UNi2As2 [P4/nmm, tetragonal]
functional: DFT (r2SCAN)
ρ_calc: 10.4 g cm⁻³

Sr4Ir3C5 [C2/m, monoclinic]
functional: DFT (r2SCAN)
remark: metallic, and in good metals electrons carry most of the heat
bulk modulus divided by modulus of rigidity: 2.78
longitudinal sound velocity: 4.16 km/s
transverse sound velocity: 2.05 km/s
average elastic wave velocity vm: 2.30 km/s
characteristic Debye temperature Θ: 256 K
theoretical minimum κL: 0.64 W m-1 K-1

BiMg2O2(PO4) [Cmcm]
functional: DFT (r2SCAN)
energy separation ΔE to the next valence band: 0.00 eV

TaRh2Pt [P4/mmm]
functional: DFT (r2SCAN)
ε1 at 633 nm: 28
imaginary part of the dielectric function at 633 nm: 37

Sc3Au2Sn3 [P-62m, hexagonal]
functional: DFT (r2SCAN)
average QTAIM charge of Sc: 1.54 e
average QTAIM charge of Au: -1.53 e
average QTAIM charge of Sn: -0.52 e

Ni3Pt2Zn4 [C2/m, monoclinic]
functional: DFT (r2SCAN)
N(EF) with SOC: 0.48 per eV per atom
atomization energy per atom with SOC: 3.65 eV atom⁻¹

SnBi [C2/m, monoclinic]
functional: r2SCAN+rVV10
mean atomic volume: 30 Å³ per atom

ErScS3 [Pnma, orthorhombic]
functional: DFT (r2SCAN)
modulus of rigidity (G): 39.4 GPa
Young modulus: 102 GPa
Poisson ratio (ν): 0.29
ρ_calc: 4.89 g cm⁻³
hydrostatic bulk modulus: 79.2 GPa
universal anisotropy: 0.68

Mg4Au5Ge [P4/mmm, tetragonal]
functional: DFT (r2SCAN)
Au 5d PDOS at EF (states/eV/Au atom): 0.054
Ge 4s PDOS at EF (states/eV/Ge atom): 0.031
Ge 4p PDOS at EF (states/eV/Ge atom): 0.49

Zr2Ti2SbAs [I4mm, tetragonal]
functional: DFT (r2SCAN)
bulk modulus B0: 132 GPa

Ba3Fe2MoO9 [P-3m1, trigonal]
functional: r2SCAN+U
bandgap pressure coefficient αP: -19.4 meV/GPa
theoretical band gap volume deformation potential: 2.81 eV
theoretical hydrostatic deformation potential of the lowest direct gap (dE/d ln V): 2.58 eV
d(log moment)/d(log volume): 0.02
hydrostatic bulk modulus: 145 GPa

LaZn4Ge3 [P4/mmm, tetragonal]
functional: DFT (r2SCAN)
volume-normalised absorption cross-section of a small spherical particle in water over 400–700 nm: 12 μm²/μm³
volume-normalised absorption cross-section of a small spherical particle in water over 700–1350 nm: 3.4 μm²/μm³

NaTl3W2O8 [P-3m1, trigonal]
functional: DFT (r2SCAN)
dNN(W–O): 1.78 angstrom
dNN(Na–O): 2.46 angstrom
dNN(Tl–O): 2.48 angstrom

CuNi3S8 [R-3, rhombohedral]
functional: DFT (r2SCAN)
on-site magnetic moment m_Cu: -0.04 Bohr magnetons

La3Ir2Sn4 [C2/m]
functional: DFT (r2SCAN)
ωp: 2.54 eV
Fermi-surface rms average of vF: 3.55 ×10⁵ m/s
bulk resistivity × electron mean free path: 29.5 ×10⁻¹⁶ Ω m²
minimum plasma frequency: 1.85 eV
max. plasma freq.: 2.95 eV
resistivity–mean free path product along the best axis: 22.1 ×10⁻¹⁶ Ω m²

Al6C3N2 [R-3m, rhombohedral]
functional: DFT (r2SCAN)
volume-normalised absorption cross-section of a small spherical particle in water over 400–700 nm: 1.3 μm²/μm³
volume-normalised absorption cross-section of a small spherical particle in water over 700–1350 nm: 0.28 μm²/μm³

Pd3AuZn8 [C2/m, monoclinic]
functional: DFT (r2SCAN)
wavelength of the dip in reflectivity: 400 nm
reflectance at the dip: 44 %

NaHP2O6 [C2/c, monoclinic]
functional: r2SCAN shifted to the HSE06 gap
direct absorption onset at α = 1 μm⁻¹: 7.92 eV
theoretical absorption edge offset above Eg: 0.56 eV
direct absorption onset at α = 10 μm⁻¹: 9.27 eV
α_direct at λ = 589 nm: 0.00 per μm
ideal solar cell efficiency for a 0.5 μm thick absorber with direct absorption only: 0.0 %

CsBa2MoF8 [P2/m, monoclinic]
functional: hybrid DFT (HSE06)
theoretical min. direct gap: 4.60 eV

Ti4CoN2 [Cmcm, orthorhombic]
functional: DFT (r2SCAN)
maximum ρλ over the transport axes: 34.5 ×10⁻¹⁶ Ω m²

NaPt3O4 [Pm-3n, cubic]
functional: DFT (r2SCAN)
modulus of rigidity (G): 72.6 GPa
Young modulus: 196 GPa
Poisson ratio (ν): 0.35
ρ_calc: 12.1 g cm⁻³
hydrostatic bulk modulus: 220 GPa
universal anisotropy: 0.03

zinc monoselenide [R3m, rhombohedral]
functional: DFT (r2SCAN)
formation energy per atom: -0.8 eV atom⁻¹
experiment: ZnSe (F-43m): formation enthalpy -163 kJ/mol

Nb-1212 (Sr2GdCu2NbO8) [I4/mcm, tetragonal]
functional: r2SCAN shifted to the HSE06 gap
long-wavelength refractive index: 2.25
optical dielectric constant: 5.07
RI at 589 nm: 2.39
static electronic birefringence: 0.263
589 nm birefringence: 0.373
Abbe no.: 10

C8H8Cl2CoN4S2 [C2/c, monoclinic]
functional: r2SCAN+rVV10
size of the S NMR quadrupolar coupling CQ: 31.5 MHz
highest-frequency S NQR line: 17.1 MHz
principal EFG component Vzz at the Cl site: 8.06 ×10²¹ V/m²
asymmetry parameter of the electric field gradient at Cl: 0.45
size of the Cl NMR quadrupolar coupling CQ: 15.9 MHz
highest-frequency Cl NQR line: 8.23 MHz

Ba2TeSe3 [Immm, orthorhombic]
functional: r2SCAN+rVV10
average volume of barium atoms by Bader partitioning: 28.5 Å³
average volume of tellurium atoms by Bader partitioning: 32.9 Å³
average volume of selenium atoms by Bader partitioning: 36.4 Å³

Y2Ni5Cu5 [Pmmm, orthorhombic]
functional: DFT (r2SCAN)
Im ε_inter at ħω = 3 eV: 10
Im ε_inter at ħω = 5 eV: 5.8

Sc3Ni2Au [P4/mmm]
functional: DFT (r2SCAN)
CIELAB lightness L*: 65
redness (a*): 4
b* value: -2
chroma C*: 5

Fe7Co [C2/m, monoclinic]
functional: DFT (r2SCAN)
d(log moment)/d(log volume): 0.54
hydrostatic bulk modulus: 181 GPa

YFeNi2 [R-3m, rhombohedral]
functional: DFT (r2SCAN)
average QTAIM charge of Y: 1.57 e
average QTAIM charge of Fe: -0.06 e
average QTAIM charge of Ni: -0.75 e

Hf3Zr2In3 [Pmmm, orthorhombic]
functional: DFT (r2SCAN)
Im ε_inter at ħω = 0.5 eV: 61
Im ε_inter at ħω = 0.75 eV: 54
Im ε_inter at ħω = 1 eV: 49
Im ε_inter at ħω = 1.25 eV: 31
Im ε_inter at ħω = 1.5 eV: 23
Im ε_inter at ħω = 2 eV: 18

La2Rh4CuP3 [P-4m2, tetragonal]
functional: DFT (r2SCAN)
spectral reflectance R(λ) at 450 nm: 44 %
spectral reflectance R(λ) at 550 nm: 48 %
spectral reflectance R(λ) at 633 nm: 53 %
spectral reflectance R(λ) at 650 nm: 54 %

W2O2(PO4)(P2O7) [P2_1/c, monoclinic]
functional: r2SCAN+U
me* along c: 2.5 m_e